| compound | case | functional | remark | aluminum-carbon distance in the activated complex (bond being broken) [angstrom] | magnitude of the imaginary frequency at the transition state in the rigid-slab approximation [1/cm] | Q_ads^TS (Bader, net) [e] | ZPE correction to the forward barrier [eV] |
|---|---|---|---|---|---|---|---|
| surface step Al(C2H5)3(ads) → Al(C2H5)2(ads) + C2H5(ads) on Al/Ni-terminated NiAl(110) with a preadsorbed iPr-amd coverage of 0.6 nm⁻² | 1.64 nm² cell, iPr-amd: N,N'-diisopropylacetamidinate | rev-vdW-DF2 | - | 2.74 | 73 | 0.06 | -0.01 |
| reaction Al(EtCp)* → Al* + (EtCp)* on Al-terminated Ni2Al3(10-11) | - | rev-vdW-DF2 | DFT didn't follow the whole path | 2.87 | 65 | -1.79 | -0.08 |
| reaction Al(acac)(CH3)* → Al(acac)* + CH3* on Al/Cu-terminated θ-CuAl2(101) | acac: acetylacetonate | rev-vdW-DF2 | - | 2.61 | 100 | -1.01 | -0.04 |